DFT results

homogeneous gas reaction in which SnH(CH3)3 and SiH4 swap ligands to yield SnH2(CH3)2 and SiH3CH3 | PW6B95-D3(BJ)//ωB97X-D3(BJ) (remark: not checked against measurements) | activation enthalpy at 298 K (from separated reactants, singlet path): 244.8 kJ/mol
the gas-phase ligand exchange TiBr4 + GeH4 → TiHBr3 + GeH3Br | ωB97M-V//ωB97X-D3(BJ) (remark: not checked against measurements) | activation enthalpy at 298 K (from separated reactants, singlet path): 136.0 kJ/mol
protonolysis reaction SiH2F2(g) + H2(g) → SiH3F(g) + HF(g) | PW6B95-D3(BJ)//ωB97X-D3(BJ) (remark: the same calculation in ωB97M-V missed its lab check on activation energies) | activation enthalpy at 298 K (from separated reactants, singlet path): 239.6 kJ/mol
homogeneous gas reaction in which Co(CH2CHCH2)(CO)3 and SiH2I2 swap ligands to yield CoI(CO)3 and SiH2ICH2CHCH2 | r²SCAN-D4//ωB97X-D3(BJ) (remark: not checked against measurements; part of the path wasn't followed, so the barrier may be higher) | activation enthalpy at 298 K (from separated reactants, singlet path): 135.5 kJ/mol
gas-phase oxidative addition Mo(EtCp)2 + CH3CH2I → Mo(C2H5)(EtCp)2I | ωB97M-V//ωB97X-D3(BJ) (remark: this method missed its lab check on activation energies; backside and radical paths weren't searched) | activation enthalpy at 298 K (from separated reactants, singlet path): 65.0 kJ/mol
protonolysis reaction SiBr4(g) + CH3CH(CH3)OH(g) → SiBr3OCH(CH3)2(g) + HBr(g) | r²SCAN-D4//ωB97X-D3(BJ) (remark: the same calculation in ωB97M-V missed its lab check on activation energies; part of the path wasn't followed, so the barrier may be higher) | activation enthalpy at 298 K (from separated reactants, singlet path): 39.7 kJ/mol
vapor-phase addition of SiH4 to MoO2(C5H7O2)2 to form Mo(SiH3O)(C5H7O2)2(OH), acac: acetylacetonate | PW6B95-D3(BJ)//ωB97X-D3(BJ) (ωB97X-V for some structures) (remark: not checked against measurements) | activation enthalpy at 298 K (from separated reactants, singlet path): 117.3 kJ/mol
gas-phase oxidative addition Ru(Me-amd)2(CO) + CH3CH2I → Ru(Me-amd)2(C2H5)I(CO), Me-amd: N,N'-dimethylacetamidinate | PBE0-D3(BJ)//ωB97X-D3(BJ) (remark: the same calculation in ωB97M-V missed its lab check on activation energies; backside and radical paths weren't searched) | activation enthalpy at 298 K (from separated reactants, singlet path): 51.8 kJ/mol